First-principles data

AsLiSn in No. 29; DFT-r2SCAN; E_f: -0.36 eV atom⁻¹
TaO2 in P21/c; DFT-r2SCAN; E_f: -2.85 eV atom⁻¹
Be2VN3 in Cmc21; DFT-r2SCAN; E_f: -1.09 eV atom⁻¹
NaNbN2 in Cm, no spin; DFT-r2SCAN; E_f: -0.99 eV atom⁻¹
NaInTe in Cmcm; r2SCAN+rVV10; E_f: -0.71 eV atom⁻¹
CoN2Tb in No. 123; DFT-r2SCAN; E_f: -0.84 eV atom⁻¹
Ca2PtBi in P4/mmm; DFT-PBE; E_f: -0.70 eV atom⁻¹
BaPdH3 in Pm-3m; BEEF-vdW; E_f: -0.40 eV atom⁻¹
Ag2CuPSe4 in No. 31; DFT-r2SCAN; E_f: -0.16 eV atom⁻¹
lanthanum phosphide in No. 194; DFT-r2SCAN; E_f: -1.60 eV atom⁻¹ [measured: LaP (NaCl type, Fm-3m): formation enthalpy -72.2 kcal/mol]
Sr2CuO2Cl2 in I4/mmm; rev-vdW-DF2; E_f: -2.30 eV atom⁻¹
lithium metaborate in No. 33; DFT-r2SCAN; E_f: -2.56 eV atom⁻¹ [measured: LiBO2 (P21/c): formation enthalpy -1032.2 kJ/mol (298.15 K)]